With r2SCAN, we obtain for the (10-11) face of Co4AlGe3 (R3, #146) a surface energy σ of 1.49 J/m².
With r2SCAN, we obtain for BaCu2Te2 (I4/mmm, #139) a formation energy per atom of -0.81 eV/atom.